r²SCAN gives Ca3Ga4Ni4 (I-43m, no. 217) a density of 5.35 g/cm³, an energy above competing phases of -35 meV/atom, a cohesive energy of 3.80 eV/atom and a states at Fermi level of 0.39 per eV per atom.
Boltzmann equation in r²SCAN+rVV10 predicts that Cd2EuI6 (P-31m, no. 162) (temperature: 300) has a mean width of the phonons, as a share of their frequency, at 300 K by the Boltzmann equation in r2SCAN of 7.43 % and a share of the lattice thermal conductivity that is tunnelling between modes at 300 K by the Boltzmann equation in r2SCAN of 16.69 %.
r²SCAN+rVV10 gives GaGeS3 (P-31m, no. 162) a shear modulus of 19 GPa and a Young's modulus of 48 GPa.
r²SCANh predicts that Ag2HgSiTe2Se2 (C2) has a formation energy of -0.27 eV per atom.